DFT results

orthorhombic hafnium oxide Hf3O4 [Imm2]
functional: r2SCAN
volume: 12.8 Å³/atom